DFT results

crystal  system  theory  remark  electric quadrupole coupling constant C_Q of the ²H nucleus [MHz]  η_Q
non-crystalline In-Zn oxide of metal composition In:Zn = 5:1  H atom (neighbours In at 1.78 Å (which has 3 O), In at 2.29 Å (5 O); nearest O at 2.63 and 2.78 Å) at an O vacancy holding one H (charge +1; as H on metal; the missing O was bonded to 4 In; nearest metals In at 2.0 Å, In at 2.4 Å, In at 2.5 Å, In at 2.7 Å and Zn at 3.1 Å)  LAK on r²SCAN geometries  such values missed their lab check, which had only other elements; a learned potential made the glass  0.050  0.23
non-crystalline In-Ga oxide of metal composition In:Ga = 1:1  H atom (neighbours Ga at 1.60 Å (which has 2 O), In at 2.02 Å (5 O); nearest O at 2.36 and 2.43 Å) at an O vacancy with one H 2.4 Å away (charge -1; as H on metal; the missing O was bonded to 1 In and 2 Ga; the metals nearest to the vacant site are Ga at 1.3 Å, In at 1.9 Å, Ga at 2.2 Å, Ga at 3.6 Å and In at 3.6 Å)  LAK on r²SCAN geometries  such values missed their lab check, which had only other elements; a learned potential made the glass; metals trap two of the electrons, and in HSE06 such forms are almost never as stable as charge +1  0.096  0.05
amorphous In-Ga-Zn oxide (In:Ga:Zn = 2:1:2)  H atom (of a hydroxyl; nearest O at 0.998 and 1.61 Å; its O has Zn at 2.07 Å (which has 4 O), In at 2.13 Å (6 O), In at 2.19 Å (5 O)) at interstitial H (charge +1; as a hydroxyl; nearest metals Zn at 2.4 Å, Zn at 2.4 Å, In at 2.5 Å, In at 2.6 Å and Ga at 2.7 Å)  DFT (r2SCAN)  such values missed their lab check, which had only other elements; a learned potential made the glass  0.191  0.05